A free-standing (112) slab, 1.09 nm thick, of niobium phosphide (NbP) [I4_1md] (non-symmetric slab, 10 layers of atoms, niobium-terminated upper face decorated with ordered hydrogen adatoms at an areal density of 3.4 nm⁻²) was studied in PBEsol on rescaled r²SCAN geometries (remark: this method missed its lab check on elements' work functions), where its electron work function W, mean of the top and bottom sides equals 4.28 eV. Within RPBE on rescaled r²SCAN geometries, a free-standing 0.87 nm diameter [100] nanowire of Ru2Si [Pnma] (24 atoms per repeat, as Ru16Si8) (remark: this method missed its lab check on elements' work functions; partly reconstructed from the ideal cut) is found to have a workfunction ϕ of 4.45 eV. A free-standing 0.56 nm diameter [111] nanowire of Ni [Fm-3m] (14 atoms per repeat) was studied in RPBE on rescaled PBEsol geometries (remark: this method missed its lab check on elements' work functions), where its workfunction ϕ equals 4.13 eV. Within rev-vdW-DF2//r²SCAN+rVV10, Ru(10-10) + 13.1 F/nm² (adsorbed on the bare surface) (0.92 nm² supercell) (remark: r2SCAN+rVV10 missed its lab check on level shifts; r2SCAN+rVV10's magnetism here may be an artefact) is found to have a vacuum level relative to the Fermi level of 6.85 eV and a work-function difference, modified minus unmodified surface of 1.84 eV. Within r²SCAN, a free-standing (010) slab, 0.64 nm thick, of Cu3Al [Pmmn] (5 atomic planes, both surfaces terminated by mixed Al-Cu layers, setting with b longer than a) (remark: this method missed its lab check on elements' work functions) is found to have a workfunction ϕ of 4.53 eV. Within r²SCAN, a free-standing 0.42 nm diameter [100] nanowire of Nb3Al [Pm-3n] (4 atoms per repeat, as AlNb3) (remark: this method missed its lab check on elements' work functions; counted from a Fermi level inside its gap) is found to have a workfunction ϕ of 3.81 eV. Within rev-vdW-DF2//r²SCAN+rVV10, initially clean ZrN(100) after adsorption of 1.2 O atoms per nm² (0.84 nm² supercell) (remark: a rebuilt layer, which a real surface needn't reach) is found to have a vacuum level relative to the Fermi level of 3.99 eV and a work-function difference, modified minus unmodified surface of 1.27 eV. Within RPBE//r²SCAN+rVV10, Rh(100) + 10.5 N/nm² (adsorbed on the bare surface) (1.15 nm² supercell) (remark: a rebuilt layer, which a real surface needn't reach; r2SCAN+rVV10 missed its lab check on level shifts; r2SCAN+rVV10's magnetism here may be an artefact) is found to have a vacuum level relative to the Fermi level of 5.28 eV and a work-function difference, modified minus unmodified surface of 0.36 eV. A free-standing (110) slab, 1.1 nm thick, of cobalt (Co) [Fm-3m] (number of atomic layers N = 9) was studied in r²SCAN on rescaled PBEsol geometries (remark: this method missed its lab check on elements' work functions), where its workfunction ϕ equals 4.56 eV. A free-standing 1.13 nm thick (110) film of MoSi2 [I4/mmm] (5 atomic layers, with 5.6 Cl atoms/nm² adsorbed in an ordered layer on the top face) was studied in RPBE on rescaled r²SCAN geometries (remark: this method missed its lab check on elements' work functions), where its electron work function W, mean of the top and bottom sides equals 5.01 eV. An unsupported nanowire of diameter 0.81 nm with its axis along [0001], made of Pt2Al3 [P-3m1] (wire stoichiometry Al10Pt7, 17 atoms in the 1D unit cell) was studied in RPBE on rescaled r²SCAN geometries (remark: this method missed its lab check on elements' work functions), where its workfunction ϕ equals 4.37 eV. Within r²SCAN+rVV10, a (2×2) fcc-hollow O adlayer (0.25 ML) on Ir(111) with a further 15.7 F per nm² adsorbed (1.02 nm² supercell) (remark: a rebuilt layer, which a real surface needn't reach; this method missed its lab check on level shifts) is found to have a vacuum level relative to the Fermi level of 8.34 eV and a work-function difference, modified minus unmodified surface of 2.58 eV. Within r²SCAN, a free-standing 0.39 nm thick (0001) film of Al3Ir [P63/mmc] (3 atomic layers, both faces Al-terminated and cut 1.32 Å above the next Al/Ir layer) (remark: this method missed its lab check on elements' work functions; magnetic here, unlike the bulk, perhaps spuriously) is found to have a workfunction ϕ of 3.96 eV. Within rev-vdW-DF2, an adlayer of dmap on Ni/Si-terminated NiSi(010) (axes b < a < c) (1.16 nm² cell, dmap: 1-dimethylamino-2-propoxide) (remark: a wider cell binds a lone adsorbate more strongly) is found to have a φ (coverage 0.9 nm⁻²) of 3.62 eV and an average Bader charge per adsorbate at a coverage of 0.9 nm⁻² of -0.83 e. Within PBEsol on rescaled r²SCAN geometries, a free-standing (100) slab, 1.23 nm thick, of dinickel silicide (Ni2Si) [Pnma] (30-layer slab, Ni-terminated on both sides, outermost Ni–Ni interlayer spacing 0.63 Å before relaxation) (remark: this method missed its lab check on elements' work functions) is found to have a workfunction ϕ of 4.85 eV. Within r²SCAN, an unsupported nanowire of diameter 0.46 nm with its axis along [100], made of niobium (Nb) [Im-3m] (3 atoms per unit cell) (remark: this method missed its lab check on elements' work functions; magnetic here, unlike the bulk, perhaps spuriously) is found to have a workfunction ϕ of 3.48 eV.